Calculated properties

KLi$_{2}$Sb(100) (space group Pmmn) (14.2-Å-thick slab) was studied in HSE06 hybrid DFT, where its electron affinity equals 2.51 eV.

Within DFT-LDA, the (11-20) surface of MgCdZn2Te4 (space group P3m1) (4.4 Å film) is found to have an electron affinity of 3.07 eV.